Within PBEsol + Boltzmann transport, MoPt2-type WPt2 (remark: the same calculation in r2SCAN missed its lab check) is found to have a ρ_ph along the a axis at 295 K of 7.66 micro-ohm cm, a ρ_ph along the b axis at 295 K of 17.3 micro-ohm cm, a phonon-limited electrical resistivity along c at 295 K of 30.6 micro-ohm cm and a ρ_ph,avg at 295 K (average over directions) of 13.6 micro-ohm cm.